When VIr3 (Pm-3m) is calculated with RPBE (remark: not checked against measurements), the total Fermi surface area, summed over both spins is 28.5 Å⁻², the Fermi velocity averaged over the Fermi surface is 6.24 ×10⁵ m/s and the DOS at E_F is 0.493 states/(eV atom). We ran r2SCAN+rVV10 on an unsupported 8-cation-layer slab model of the (0001) surface of α-Ga2O3 (corundum, R-3c) (clean slab, indexed to a 5.0 × 5.0 × 13.4 Å bulk cell) (remark: this method missed its lab check) and found that its interlayer relaxation between cation layers 1 and 2 relative to the bulk (numbered from the surface, averaged over both faces) is -20.6 %, its interlayer relaxation between cation layers 2 and 3 relative to the bulk (numbered from the surface, averaged over both faces) is 2.8 %, its interlayer relaxation between cation layers 3 and 4 relative to the bulk (numbered from the surface, averaged over both faces) is 0.8 % and its interlayer relaxation between cation layers 4 and 5 relative to the bulk (numbered from the surface, averaged over both faces) is -0.7 %. We ran CCSD(T)//ωB97X-D3(BJ) on the ionizing electron–Ti(NH2)3 collision producing Ti(NH2)2 + NH2⁺ + 2e in the gas phase (remark: not checked against measurements) and found that its thermochemical reaction threshold ΔE(0 K) is 15.38 eV. When 1,5-cyclooctadiene adsorbed on α-cristobalite SiO2(101) with 4.9 single silanols per nm² (adsorbed as the whole molecule, 0.61 per square nanometre) is calculated with rev-vdW-DF2//r2SCAN+rVV10 (remark: the same calculation in r2SCAN+rVV10 missed its lab check), the adsorption energy, defined as E(adsorbate/surface) − E(surface) − E(free adsorbate) is -0.68 eV. We ran HSE06 on r2SCAN geometries on substitutional Sb on the Si site at a perfect 60° dislocation in Si (Fd-3m, #227) (Burgers vector 1/2⟨110⟩, line along ⟨110⟩, glide plane (111), core structure: glide set, with a 5/7 ring and its core atoms paired along the line, one defect per 15.4 Å of line) (remark: the same calculation in r2SCAN missed its lab check) and found that its binding energy to the dislocation (positive = attractive) at a Fermi level 0.23 eV above the VBM is 0.47 eV and its binding energy to the dislocation (positive = attractive) at a Fermi level 0.73 eV above the VBM is 0.47 eV. When the reactant complex of the gas-phase ligand exchange Ta(CH3)3Cl2 + AlH3 → TaH(CH3)2Cl2 + AlH2(CH3) (singlet) is calculated with PBE0-D3(BJ)//ωB97X-D3(BJ) (remark: not checked against measurements), the 298 K enthalpy referenced to the isolated reactants is -90.3 kJ/mol. When the reaction Y* + F* + Hacac(g) → Y(acac)* + HF(g) at a top Y atom (originally bonded to 3 O and 3 F) on fluorinated bixbyite Y2O3(111) with 3.1 F/nm² (cell area 1.94 nm²) is calculated with RPBE//r2SCAN+rVV10 (remark: not checked against measurements; a state may be metastable), the reaction energy of the ligand's uptake is 1.02 eV. We ran RPBE//r2SCAN+rVV10 on the reaction HCl(g) → HCl(surface, split or whole) on initially bare Si0.5Ge0.5(100), with buckled dimers (p(2×2)), after adsorbing 0.8 HCl per nm² (cell area 1.23 nm²) (remark: r2SCAN+rVV10 missed its lab check on metals; one random arrangement of the alloy) and found that its average ΔE of reaction over the coverage range from zero to the present coverage is -1.76 eV. We ran rev-vdW-DF2//r2SCAN+rVV10 on trichloro(cyclopentadienyl)hafnium adsorbed on a full inhibitor layer of acetylacetone (enol) (bound by Hacac → C5H7O2* + ½ H2; 2.5 per nm²) on clean ruthenium (0001) surface (supercell area of 1.57 nm²) (remark: not checked against measurements) and found that its energy of molecular adsorption, with negative values meaning bound is -0.64 eV. When gaseous C2H3Cl (name: chloroethylene) is calculated with ωB97X-D3(BJ), the bond length between C and H is 1.083 angstrom, the internuclear separation R(C–C) is 1.320 angstrom and the bond length between C and Cl is 1.728 angstrom. We ran rev-vdW-DF2 on the reaction HCOOH* → CHOH* + O* on Rh(211) precovered with 1.7 hfac per nm² (1.78 nm² cell, hfac: hexafluoroacetylacetonate) (remark: this method missed its lab check on clean surfaces' barriers; the search may have missed a lower arrangement of the layer) and found that its reaction barrier measured from the adsorbed reactant is 1.11 eV and its reverse reaction barrier with respect to separately adsorbed products is 1.00 eV. When the bimolecular gas-phase exchange Ta(CH3)3Cl2 + Si2H6 → TaH(CH3)2Cl2 + CH3SiH2SiH3 is calculated with PW6B95-D3(BJ)//ωB97X-D3(BJ) (remark: not checked against measurements), the ΔH‡(298 K) relative to separated reactants on the singlet surface is 101.7 kJ/mol.